Task: estimate the HSE06 + transition-state theory with r2SCAN prefactors result for oxygen vacancy in amorphous In–Ga–Zn–O (In:Ga:Zn = 3:1:1) (remark: a learned potential made the glass; not checked against measurements).
Answer: standard deviation over samples of the activation energy of the defect's diffusivity (charge +2, 100 to 400 °C) 0.29 eV

Task: estimate the HISS + transition-state theory with r2SCAN prefactors result for missing oxygen atom in amorphous In-Ga oxide with an In-to-Ga atomic ratio of 1:2 (remark: a learned potential made the glass; not checked against measurements).
Answer: standard deviation over samples of the activation energy of the defect's diffusivity (charge +2, 100 to 400 °C) 0.37 eV

Task: estimate the HSE06 + transition-state theory with r2SCAN prefactors result for amorphous indium silicon oxide (In:Si = 14:1 in atomic ratio) with interstitial hydrogen (remark: a learned potential made the glass; the activation energy is too high, to judge by measurements on In-Ga-Zn oxides).
Answer: standard deviation over samples of the activation energy of the defect's diffusivity (charge +1, 100 to 400 °C) 0.12 eV

Q: What does r2SCAN + transition-state theory give for amorphous indium tin oxide (In:Sn = 9:1 in atomic ratio) with interstitial hydrogen (remark: a learned potential made the glass; the activation energy is too high, to judge by measurements on In-Ga-Zn oxides)?
A: The standard deviation over samples of the activation energy of the defect's diffusivity (charge +1, 100 to 400 °C) is 0.10 eV.

Q: What does DD-PBE0 + transition-state theory with r2SCAN prefactors give for a-InGaZnO<sub>4</sub> with interstitial H (remark: a learned potential made the glass; the activation energy is too high, to judge by measurements)?
A: The standard deviation over samples of the activation energy of the defect's diffusivity (charge +1, 100 to 400 °C) is 0.19 eV.